Simulation summary

crystal, symmetry, method, remark, result
cubic Yb4Ag3PtSb4, P-43m, r2SCAN, -, enthalpy of formation -0.83 eV per atom
monoclinic MnNiP4, P2/m, AM05, doubtful: it includes the strain energy of another functional's geometry, enthalpy of formation -0.57 eV per atom
monoclinic SiCO2Cl, C2/m, r2SCAN, -, ε(0) 3.7
trigonal CoNiCuAl2, P3m1, PET-OMat-S (machine-learned potential), without LO-TO splitting, top zone-centre optical mode 392 cm-1